Compound	Space group	Functional	Reflectivity (450 nm) [%]	Reflectivity (550 nm) [%]	Reflectivity (633 nm) [%]	Reflectivity (650 nm) [%]
PrCuSi	P6<sub>3</sub>/mmc, no. 194	r2SCAN meta-GGA	31	31	44	47
Ta<sub>4</sub>Ni<sub>2</sub>C	Fd-3m, no. 227	r2SCAN meta-GGA	51	51	52	52
MgHf<sub>2</sub>Zn<sub>6</sub>	P6/mmm, no. 191	r2SCAN meta-GGA	52	56	57	57
YAu4Al8Si	I4/mmm	r2SCAN meta-GGA	46	43	47	48
Hf<sub>3</sub>Pt<sub>12</sub>Sn	P4/mmm, no. 123	r2SCAN meta-GGA	59	56	60	60
Y<sub>4</sub>Mg<sub>3</sub>Cu	P4/mmm, no. 123	r2SCAN meta-GGA	49	51	53	53
Rh<sub>3</sub>Se<sub>2</sub>	C2/c, no. 15	r2SCAN meta-GGA	59	58	57	57
GdSiI	P-3m1, no. 164	r2SCAN+rVV10	27	33	38	40